DFT results

Formula	System	Method	r(Hf–Cl) of the scissile bond [angstrom]	Mayer bond order (MBO) of the Hf–Cl bond cleaved during the reaction	r(Zn–C) of the scissile bond [angstrom]	Mayer bond order (MBO) of the Zn–C bond cleaved during the reaction	r(Hf–C) for the bond made in the reaction [angstrom]	Mayer bond order of the new Hf–C bond made by the reaction
association complex formed by Hf(C₂H₅)Cl₃ and Zn(C₂H₅)₂ in the gas phase before they exchange ligands to yield Hf(C₂H₅)₂Cl₂ and Zn(C₂H₅)Cl	singlet state	ωB97X-D3(BJ)	2.39	0.95	2.03	0.73	2.59	0.30